Calculated properties

| Formula | System | Method | Remark | Thermodynamic transition level ε(+1/-1) relative to the 4H-SiC valence band maximum [eV] |
|---|---|---|---|---|
| Si vacancy near the interface of nitrided SiO2 on the polar faces of 4H-SiC | 5.8 Å into the 4H-SiC from interface 1, the Si face, (0001), of 4H-SiC against nitrided SiO2, at a site bonded to 4 C | hybrid DFT (HSE06) | one site in one model; a metastable level; the defect moves or rebonds away from this site; includes a wider rearrangement of the stack; this method missed its lab check | 2.03 |